Simulation summary

* GaAl7N8 (Cm), interstitial Co, an ordered alloy: HSE (remark: a lower state may be missing; this method missed its lab check) lowest stable charge state -1 e
* MgO, interstitial Cl (Cl(i)): DD-RSH-CAM (remark: a lower state may be missing; a further charge may be stable; this method missed its lab check) lowest stable charge state -1 e
* Ge, interstitial Ti (Ti(i)): DD-RSH-CAM (remark: a lower state may be missing; a further charge may be stable; this method missed its lab check) lowest stable charge state 0.00 e
* YAG (Y3Al5O12) (Ia-3d), Ti on Al's site, on the 16a site with 6 O neighbours at a mean 1.92 Å: HSE (remark: the carriers may be the host's own; a charge may not be stable; this method missed its lab check) lowest stable charge state -1 e
* wurtzite InN (P63mc), interstitial P: r2SCAN with HSE06 band edges (remark: a lower state may be missing; this method missed its lab check) lowest stable charge state 0.00 e
* α-TeO2, interstitial Cu (Cu(i)): r2SCAN with HSE06 band edges (remark: a lower state may be missing) lowest stable charge state -1 e
* beta-Ga2O3 (#12), interstitial Mn (Mn(i)): DD-RSH-CAM (remark: a lower state may be missing; a further charge may be stable; this method missed its lab check) lowest stable charge state 0.00 e
* cubic Y2O3 (#206), W atom occupying an Y lattice site (W(Y)), 8a site, CN = 6 (O), d_avg = 2.28 Å: r2SCAN with HSE06 band edges (remark: the carriers may be the host's own; a charge may not be stable) lowest stable charge state -1 e
* hexagonal MoTe2, In atom occupying a Mo lattice site (In(Mo)): HSE (remark: a charge may not be stable; not checked against measurements) lowest stable charge state -2 e
* monoclinic HfZrO4 (#4), interstitial P (P(i)), ordered alloy: DD-RSH-CAM (remark: a lower state may be missing; the guest may have taken a host atom's site; this method missed its lab check) lowest stable charge state -3 e
* rutile SnO2 (P42/mnm), Ir on Sn's site: r2SCAN with HSE06 band edges lowest stable charge state 0.00 e
* o-HfO2 (#29), Mn atom occupying a Hf lattice site (Mn(Hf)): r2SCAN with HSE06 band edges (remark: a further charge may be stable; this method missed its lab check) lowest stable charge state -2 e
* zircon (ZrSiO4), Y atom occupying a Zr lattice site (Y(Zr)): DD-RSH-CAM (remark: a lower state may be missing; a further charge may be stable; this method missed its lab check) lowest stable charge state -1 e
* sinoite (Si2ON2), C atom occupying a N lattice site (C(N)): DD-RSH-CAM (remark: this method missed its lab check) lowest stable charge state -1 e
* ferroelectric LiNbO3 (#161), In atom occupying a Nb lattice site (In(Nb)): DD-RSH-CAM (remark: a charge may not be stable; a further charge may be stable) lowest stable charge state -3 e
* diamond (C), substitutional Y impurity (Y(C)): HSE (remark: not checked against measurements) lowest stable charge state -1 e
* 2H-WS2, As atom occupying a W lattice site (As(W)): HSE (remark: a charge may not be stable; a further charge may be stable; this method missed its lab check) lowest stable charge state -1 e
* ZrO2 (Pca21), Cu on Zr's site: HSE (remark: this method missed its lab check) lowest stable charge state -3 e
* ZnSe, interstitial Si (Si(i)): HSE (remark: a lower state may be missing; this method missed its lab check) lowest stable charge state 0.00 e
* zinc blende BP (#216), interstitial Cr (Cr(i)): r2SCAN with HSE06 band edges (remark: a lower state may be missing) lowest stable charge state 0.00 e
* monoclinic As2Se3 (#12), Cu atom occupying an As lattice site (Cu(As)), 4i Wyckoff site, 6 Se neighbours, mean distance 2.68 Å: r2SCAN+rVV10 with HSE06 band edges (remark: a charge may not be stable; a lower state may be missing; a further charge may be stable; this method missed its lab check) lowest stable charge state -4 e
* cubic CaF2 (#225), Li atom occupying a Ca lattice site (Li(Ca)): HSE (remark: a further charge may be stable; not checked against measurements) lowest stable charge state -1 e
* cristobalite-like GeSe2 (#122), vanadium atom occupying a Ge lattice site: DD-RSH-CAM (remark: a charge may not be stable; a further charge may be stable; this method missed its lab check) lowest stable charge state -3 e
* CuAu-I GaAlAs2, Ru atom occupying a Ga lattice site (Ru(Ga)), ordered alloy: r2SCAN with HSE06 band edges (remark: a charge may not be stable) lowest stable charge state -2 e
* rhombohedral AlF3, interstitial Cu (Cu(i)): DD-RSH-CAM (remark: a lower state may be missing; a further charge may be stable; this method missed its lab check) lowest stable charge state -1 e
* AlN, H atom occupying a N lattice site (H(N)): r2SCAN with HSE06 band edges (remark: a charge may not be stable) lowest stable charge state -2 e
* AlSb, interstitial Si (Si(i)): r2SCAN+rVV10 with HSE06 band edges (remark: a lower state may be missing; a charge may not be stable; a further charge may be stable) lowest stable charge state -2 e
* hexagonal La2O3, Ti atom occupying a La lattice site (Ti(La)): HSE (remark: a charge may not be stable; a further charge may be stable; this method missed its lab check) lowest stable charge state -5 e
* B-Nb2O5, Si atom occupying an O lattice site (Si(O)), 8f Wyckoff site, 2 Nb neighbours, mean distance 1.94 Å: r2SCAN with HSE06 band edges (remark: a further charge may be stable) lowest stable charge state 3 e
* zinc-blende GaAs (F-43m), interstitial Fe: HSE (remark: a lower state may be missing; a further charge may be stable; this method missed its lab check) lowest stable charge state 0.00 e
* zinc-blende AlP (F-43m), interstitial Co: HSE (remark: a lower state may be missing; this method missed its lab check) lowest stable charge state 0.00 e
* zinc-blende GaP (F-43m), interstitial C: HSE (remark: a lower state may be missing; a charge may not be stable; this method missed its lab check) lowest stable charge state -2 e